DFT results

| Formula | Symmetry | Functional | Remark | Magnetic moment [μB/atom] |
|---|---|---|---|---|
| Fe2 Ge1 Ni3 O8 | R-3m | r2SCAN+U | - | 0.29 |
| FeCoSi2 | P21 | DFT-r2SCAN | - | 0.26 |
| Al3 N4 Y1 | Pmc2_1 | DFT-r2SCAN | - | 0.00 |
| Cu2 Hg1 O4 Sn2 | Pmn2_1 | r2SCAN+rVV10 | - | 0.00 |
| Ga1 Mn8 Ti7 | Pm-3m | DFT-r2SCAN | - | 0.62 |
| Pt1 Te4 Ti2 | P3 | r2SCAN+rVV10 | the magnetic order is undecided | 0.01 |
| Ba1 Fe2 O3 | I4_1/amd | DFT-r2SCAN | - | 0.00 |
| AlMo(BO3)2 | Pnn2 | r2SCAN+U | - | 0.00 |